First-principles data

[r²SCAN] AlN (aluminium nitride) (space group P6₃mc, hexagonal), Na interstitial at a threading edge dislocation, Burgers vector 1/3⟨11-20⟩, line along [0001], glide plane (1-100), core structure: 4 ring, one defect per 10.0 Å of line: shortest interatomic distance to Na at the core in charge state +1 = 2.25 angstrom, Löwdin charge on Na at the dislocation core in charge state +1 = 0.85 e, distance r from the core center, most stable site, charge state +1 = 1.9 angstrom, excess Voronoi cell volume in the defect-free core at its preferred segregation site (charge state +1) = 10.4 %
[r²SCAN] C (carbon) (space group Fd3̄m, cubic), Na on an interstitial site at the 90° Lomer dislocation, Burgers vector 1/2⟨110⟩, line along ⟨110⟩, glide plane (001), core structure: 5/7 ring, one defect per 10.1 Å of line (remark: the crystal between the cell's cores is strongly sheared): shortest interatomic distance to Na at the core in charge state 0 = 1.94 angstrom, Löwdin charge on Na at the dislocation core in charge state 0 = 0.82 e, Hirshfeld moment on the Na atom at the dislocation core (q = 0) = 0.03 Bohr magnetons, distance r from the core center, most stable site, charge state 0 = 0.1 angstrom, excess Voronoi cell volume in the defect-free core at its preferred segregation site (charge state 0) = 11.7 %